- strontium selenate [Cmcm, No. 63], (100) surface, film 11.2 angstroms in thickness: TASK EA 1.8 eV
- ZrS2Br2 [P-1], sheet, 2 layers: HSE06+D3(BJ) EA 4.3 eV
- Po3Bi2 [R-3m], sheet, 1 layer: HSEsol EA 4.4 eV
- Rb₂TiCl₄Br₂ [I4/mmm, No. 139], (100) surface, film 7.1 angstroms in thickness: PBEsol EA 4.8 eV
- Cd₃S₂Te [Imm2, No. 44], (100) surface, film 4.3 angstroms in thickness: PBEsol EA 3.6 eV
- MgCd₂SSe₂ [Cmc2₁, No. 36], (010) surface, film 7.3 angstroms in thickness: HISS EA 3.7 eV
- strontium pyroniobate [C2/m, No. 12], (110) surface, film 5.6 angstroms in thickness: PBEsol EA 2.5 eV
- YInSe₂ [R3m, No. 160], (11-20) surface, film 6.1 angstroms in thickness: r2SCAN EA 2.9 eV